{"compound": "amorphous Al2O3 surface at a coverage of 7.2 F atoms per nm²", "system": "surface Al atom (bonded to F and 4 O, and to I of the adsorbate; 1.9 Å below the adsorbate-free surface's top heavy atom) beside intact adsorbed SiH2I2, 0.90 nm⁻² coverage", "method": "HSE06 ΔSCF on r2SCAN+rVV10 geometries", "remark": "its lab check passed, but had no case like this; one small patch, and a learned potential made the glass; the surface is metastable, as it has a lower form; its calibration, in a metal, may not carry over", "binding energy Eb of the aluminum 2p3/2 level with respect to the vacuum level of the surface without adsorbates (calibrated to one measured line) [eV]": 81.79}
{"compound": "bare Al(111) slab", "system": "surface Al atom (bonded to 3 Al, and to F and N of the adsorbate; 1.1 Å above the adsorbate-free surface's top heavy atom) beside reacted NF3 (split into N (on Al) and 3 × F (on Al)), 0.91 nm⁻² coverage", "method": "RPBE ΔSCF on r2SCAN+rVV10 geometries", "remark": "its lab check passed, but had no case like this; other products may be lower", "Al 2p3/2 core-level binding energy (CLBE, Fermi-level reference, aligned to one measured peak) [eV]": 73.10, "ΔBE(Al 2p3/2) vs. the substrate peak [eV]": 0.46}